Calculated properties

According to r2SCAN+rVV10, the reaction Ga* + 3 F* + CH4(g) → Ga vacancy + GaF2(CH3)(g) + HF(g) at a top Ga atom (originally bonded to 6 F) on GaF3(01-12) at its sixfold site (2.01 nm² cell) (remark: this method missed its lab check on which materials etch) has an overall reaction energy per atom removed of 5.22 eV.